crystal & space group & case & functional & remark & result \\
\hline
monoclinic ZrO$_{2}$ & P2$_{1}$/c & tellurium-on-oxygen substitution, O site in a shell of 4 Zr, mean radius 2.21 Å, charge states +5 and +4 with net moments of 1 μB and 0 μB respectively, the +5 state being metastable & HSE06 & it has rearranged away from the named sites; one charge is never the lowest (negative U); an unsure charge correction; the host also self-traps holes; such energies were too low in their lab check & vertical optical ionization energy, hole to the valence band, initial charge state +5 1.92 eV \\
monoclinic HfO$_{2}$ & P2$_{1}$/c & cobalt-on-hafnium substitution, N↑ − N↓ equivalent to 3 μB at q = +2 and 2 μB at q = +1, higher-lying local minimum at q = +2 & r2SCAN & the same atoms are lower as another defect; the spin is unsure; one charge would lose its carrier to a band; the host also self-traps holes; such energies were too low in their lab check & vertical optical ionization energy, hole to the valence band, initial charge state +2 0.45 eV \\
low quartz (SiO$_{2}$) & - & defect pair of hydrogen at an interstitial site and a boron-on-silicon substitution, spin magnetic moments of 1 and 0 μB in charge states -1 and -2, respectively & HSE06 & one charge is never the lowest (negative U); it has rearranged away from the named sites; the pair isn't bound at some charges; such energies were too low in their lab check & vertical excitation energy from the defect level to the CBM, initial charge state -2 4.91 eV; vertical transition energy for radiative hole capture, initial charge state -2 2.91 eV \\
InGaZnO$_{4}$ & P2/m & rhenium-on-gallium substitution, ordered cations, spin moment of 2 μB in the +2 charge state and 3 μB in the +1 charge state & HSE06 & such energies were too low in their lab check & vertical excitation energy from the defect level to the CBM, initial charge state +1 1.67 eV; vertical transition energy for radiative hole capture, initial charge state +1 1.35 eV \\
beta-Si$_{3}$N$_{4}$ & - & selenium-on-nitrogen substitution, N site in a shell of 3 Si, mean radius 1.73 Å, charge states +1 and 0 with net moments of 0 μB and 1 μB respectively, the +1 state being metastable & HSE06 & one charge is never the lowest (negative U); such energies were too low in their lab check & vertical excitation energy from the defect level to the CBM, initial charge state 0 4.38 eV; vertical transition energy for radiative hole capture, initial charge state 0 1.38 eV \\
beta-Ga$_{2}$O$_{3}$ & - & tellurium-on-oxygen substitution, O site with 3 Ga ligands, mean bond length 1.91 Å, net spin moment 0 μB when the charge is +4 and 1 μB when it is +3 & DD-r²SCAN & the same atoms are lower as another defect; a lower electronic state was found; one charge is never the lowest (negative U); an unsure charge correction; such values missed their lab check & vertical excitation energy from the defect level to the CBM, initial charge state +3 5.07 eV \\
bixbyite In$_{2}$O$_{3}$ & - & nickel-on-indium substitution, In site with 6 O ligands, mean bond length 2.18 Å, net spin moment 0 μB when the charge is +1 and 1 μB when it is 0 & HISS & a lower electronic state was found; the host also self-traps holes; such values missed their lab check & vertical optical ionization energy, hole to the valence band, initial charge state +1 2.38 eV \\